Simulation summary

## OsGaO$_{4}$ in P2$_{1}$/c
MACE-MPA-0 (machine-learned potential) results
remark: without LO-TO splitting
highest zone-center phonon frequency: 658 cm-1

## U$_{3}$Ru$_{2}$NiAl$_{3}$ in P$\bar{6}$2m
MACE-MPA-0 (machine-learned potential) results
remark: without LO-TO splitting
highest zone-center phonon frequency: 337 cm-1

## CdZnTe2 in R3m, -1% biaxial strain in the (0001) plane
PET-OMat-S (machine-learned potential) results
remark: without LO-TO splitting
highest zone-center phonon frequency: 166 cm-1

## Ta2Nb2GeP7 in P1
PET-OMat-S (machine-learned potential) results
remark: without LO-TO splitting
highest zone-center phonon frequency: 377 cm-1

## InSnTe in R$\bar{3}$m
SevenNet-l3i5+D3(BJ) (machine-learned potential) results
remark: without LO-TO splitting
highest zone-center phonon frequency: 194 cm-1

## Mn$_{2}$CoNi$_{9}$ in P4/mmm
MEAM (force field) results
remark: without LO-TO splitting
highest zone-center phonon frequency: 318 cm-1

## Au$_{4}$GeSb$_{3}$ in Pm$\bar{3}$m
PET-OMAD-S (machine-learned potential) results
remark: without LO-TO splitting
highest zone-center phonon frequency: 141 cm-1

## Fe$_{5}$In in Cmmm
PBEsol results
remark: without LO-TO splitting
highest zone-center phonon frequency: 325 cm-1